Calculated properties

* rutile SnO2 (space group P42/mnm), Sc on Sn's site, charge +1, spin 1, about C2v symmetry, nucleus: Sn with 6 O at 2.04 to 2.07 Å, 4.73 Å from the atom with the most spin, mean of 2 alike: HSE06 (remark: the isotropic part lacks core polarization) A(¹¹⁹Sn) principal value (smallest in magnitude) 5.49 MHz, intermediate-magnitude principal value of the ¹¹⁹Sn hyperfine tensor 5.61 MHz, largest-magnitude ¹¹⁹Sn A-tensor principal component 5.79 MHz